hexagonal ZrN in P63/mmc was studied in DFT-LDA, where its lattice constant a equals 3.148 Å, its lattice constant c equals 5.413 Å, its density equals 7.525 g/cm³, its mean distance to the nearest neighbour equals 2.266 Å, its shortest distance from Zr to its first shell of neighbours equals 2.266 Å and its longest distance from Zr to its first shell of neighbours equals 2.266 Å. As measured, ZrN (phase not stated) has a density of 7.09 g/cm³ (cubic).
Within PBE0@PBE, monoclinic Al3As2Sb in Cm is found to have a calculated band gap of 2.4 eV.
Within MACE-MPA-0 (machine-learned potential), rhombohedral ScAl3O6 in R3 is found to have a formation energy of -3.3 eV/atom.
tetragonal Ba2FeNbO6 in P4/mmm (-1.5% isotropic strain within the (001) plane) was studied in PET-OMat-S (machine-learned potential) (remark: not the ground state), where its energy relative to the unstrained cell equals 5.817 meV/atom and its mean in-plane stress, positive in tension equals -4.586 GPa.
GaAlN2 in Cm (-3.6% biaxial strain in the (100) plane) was studied in CHGNet 0.3.0 (machine-learned potential), where its energy relative to the unstrained cell equals 32.16 meV/atom and its mean in-plane stress, positive in tension equals -13.06 GPa.
Within r²SCAN, monoclinic GeSi11 in Cm (-0.8% isotropic strain within the (001) plane) is found to have a calculated band gap of 0.5 eV.
Within GGA-PBEsol, orthorhombic Pt3PdZn4 in Pmm2 (+1.5% isotropic strain within the (001) plane) is found to have a density of states within about 0.2 eV of the Fermi level of 0.233 states/eV per atom, an energy relative to the unstrained cell of 3.235 meV/atom and a mean in-plane stress, positive in tension of 2.286 GPa.
monoclinic Sc3InGa2N6 in Cm was studied in GGA-PBEsol, where its calculated smallest direct gap equals 1.407 eV.
A 2D sheet of TiF3 (biaxial in-plane strain ε = +1%) was studied in HSEsol (remark: doubtful: this k-mesh is coarse for a metal), where its electron affinity equals 4.1 eV.
cubic Mg2TlCd in F-43m was studied in GGA-PBE (remark: doubtful), where its mean Fermi velocity equals 11.59 10⁵ m/s.
A sheet of Na2H6SnS6 was studied in PBEsol+D3(BJ), where its calculated smallest direct gap equals 2.708 eV.
hexagonal Zr3Mn3Sn2 in P-6m2 was studied in MACE-MPA-0 (machine-learned potential), where its elastic constant C44 equals 25.26 GPa, its Poisson's ratio (Hill average) equals 0.379, its longitudinal speed of sound in a polycrystal equals 3.506 km/s, its transverse speed of sound in a polycrystal equals 1.547 km/s and its elastic Debye temperature equals 193.0 K.